Calculated properties

At the r2SCAN on HSE06 geometries level, Cu on the Si site in sinoite (Si2N2O) (charge -1, spin 1, about C1 symmetry, nucleus: Si with 1 O at 1.64 Å and 3 N at 1.69 to 1.74 Å, 3.08 Å from the atom with the most spin) (remark: the isotropic part lacks core polarization) shows a ²⁹Si isotropic hyperfine coupling constant of -2.20 MHz and an anisotropic part b of the silicon-29 hyperfine interaction (where A∥ = a + 2b) of -0.90 MHz.

At the r2SCAN on HSE06 geometries level, a pair made of Mg on the Si site and H at an interstitial site in 4H-SiC (P63mc) (4H polytype, charge +1, spin 1, on the quasi-cubic site of Si, about Cs symmetry, nucleus: Si with 4 C at 1.86 to 1.88 Å, 1.86 Å from the atom with the most spin, mean of 2 alike) (remark: the isotropic part lacks core polarization) shows a ²⁹Si isotropic hyperfine coupling constant of 11.2 MHz and an anisotropic part b of the silicon-29 hyperfine interaction (where A∥ = a + 2b) of -0.54 MHz.

At the PBEsol on HSE06 geometries level, substitutional Fe in Si (charge -1, spin 5/2, about Td symmetry, nucleus: Si with 4 Si at 2.35 to 2.36 Å, 7.7 Å from the atom with the most spin, mean of 12 alike) (remark: not a gapped ground state in this method; the isotropic part lacks core polarization) shows a ²⁹Si isotropic hyperfine coupling constant of -1.27 MHz and an anisotropic part b of the silicon-29 hyperfine interaction (where A∥ = a + 2b) of -0.29 MHz.

At the r2SCAN on HSE06 geometries level, a Si-site vacancy in alpha-quartz SiO2 (charge -1, spin 1/2, about C1 symmetry, nucleus: Si with 4 O at 1.61 to 1.64 Å, 1.64 Å from the atom with the most spin) (remark: this charge is never the stable one; the isotropic part lacks core polarization) shows a ²⁹Si isotropic hyperfine coupling constant of 39.4 MHz and an anisotropic part b of the silicon-29 hyperfine interaction (where A∥ = a + 2b) of -1.01 MHz.

At the PBEsol on HSE06 geometries level, a pair made of a N-site vacancy and H at an interstitial site in β-Si3N4 (charge -1, spin 1/2, on the N site with 3 Si at a mean 1.74 Å, about C1 symmetry, nucleus: Si with 1 H at 1.71 Å and 3 N at 1.77 to 1.81 Å, 2.93 Å from the atom with the most spin) (remark: this charge is never the stable one; the isotropic part lacks core polarization) shows a ²⁹Si isotropic hyperfine coupling constant of -415 MHz and an anisotropic part b of the silicon-29 hyperfine interaction (where A∥ = a + 2b) of -19.7 MHz.